r2SCAN+rVV10 predicts that CsLiThTe3 (Cmcm) has a principal component of the electric field gradient at the cesium site of 3.10 ×10²¹ V/m², an electric field gradient asymmetry η at the cesium nucleus of 0.08, a Cs quadrupolar coupling constant C_Q (absolute value) of 0.257 MHz, a highest nuclear quadrupole resonance frequency of cesium of 0.055 MHz, a principal component of the electric field gradient at the lithium site of -0.039 ×10²¹ V/m² and an electric field gradient asymmetry η at the lithium nucleus of 0.73.
r2SCAN+rVV10 gives C4H6F4Li2N2O11S4 (P-1) an average Bader volume per F atom of 15.8 Å^3.
hybrid DFT (HSE06) gives HfPoS (P3m1) a theoretical energy band gap of 0.00 eV.
DFT (r2SCAN) predicts that Sr3Zn3Ge2 (Cmcm) has an unscreened Drude plasma frequency ħω_p of 2.13 eV, a minimum unscreened plasma energy over polarizations of 1.63 eV, a lowest volume plasmon energy E_p of 11.53 eV, a solar absorptance α_s (opaque) of 52 %, a daylight transmittance of a 10 nm film of 29 % and a width of the photon-energy range with hyperbolic dispersion of 0.00 eV.